Calculations on Mn4CaO5 [R-3m, no. 166] with r2SCAN+U yield an E_f of -2.2 eV per atom. With r2SCAN+rVV10, we obtain for BiLiSe2 [R-3m, no. 166] an E_f of -0.8 eV per atom. With GGA-PBEsol, we obtain for Sc3B4Se [R-3m, no. 166] an E_f of -1.0 eV per atom. With r²SCAN, we obtain for NbZn2Ga [Cmcm] an E_f of -0.2 eV per atom. Calculations on Ga3GeAs3 [R3] with r²SCAN yield an E_f of -0.3 eV per atom. Calculations on NH4ZnF3 [P-4m2, no. 115] with r2SCAN+rVV10 yield an E_f of -1.5 eV per atom. With r²SCAN, we obtain for wurtzite BAs [P63mc, no. 186] an E_f of -0.1 eV per atom. Calculations on NiAs-type MgSe [P63/mmc, no. 194] with r2SCAN+rVV10 yield an E_f of -1.5 eV per atom. When MgSe (phase not stated) is measured, the formation enthalpy is -272.9 kJ/mol. Calculations on Sc12C5S7 [C2/m, no. 12] with r²SCAN yield an E_f of -1.7 eV per atom. With r2SCAN+rVV10, we obtain for ZnHgCuAgBr6 [C2, no. 5] an E_f of -0.6 eV per atom. With GGA-PBEsol, we obtain for TiSc3N3 [Cm, no. 8] an E_f of -1.8 eV per atom. Calculations on CdAgSCl [P4/mmm, no. 123] with r2SCANh yield an E_f of -0.7 eV per atom. With r2SCAN+rVV10, we obtain for AcAs [Fm-3m] an E_f of -1.8 eV per atom. With r2SCAN+rVV10, we obtain for SnPrNaSe3 [C2, no. 5] an E_f of -1.4 eV per atom. With r²SCAN, we obtain for BiGeAsO6 [P312, no. 149] an E_f of -1.5 eV per atom. Calculations on GaBe2CuTe4 [I-42m, no. 121] with r²SCAN yield an E_f of -0.4 eV per atom. Calculations on SnCs4Te4 [P-43n, no. 218] with r2SCAN+rVV10 yield an E_f of -1.1 eV per atom. Calculations on CuScGe [P-62m, no. 189] with r²SCAN yield an E_f of -0.7 eV per atom. With r²SCAN, we obtain for spinel Co2ZnO4 an E_f of -1.5 eV per atom. Calculations on garnet-type Ga3Sc2La3O12 with r2SCANh yield an E_f of -3.3 eV per atom. Calculations on MoAl2ScO6 [P-3m1, no. 164] with r2SCAN+U yield an E_f of -3.1 eV per atom. Calculations on SbTe [Fm-3m, no. 225] with r2SCAN+rVV10 yield an E_f of 0.0 eV per atom. Calculations on rhombohedral As2Te3 with r2SCAN+rVV10 yield an E_f of 0.0 eV per atom. Experiment gives As2Te3 (C2/m) a formation enthalpy of -9 kcal/mol (298 K). Calculations on FeSb2 [Pnnm, no. 58] with GGA-PBEsol yield an E_f of -0.1 eV per atom. In experiments on FeSb2 (Pnnm), the formation enthalpy is -15.1 kJ/mol (298 K).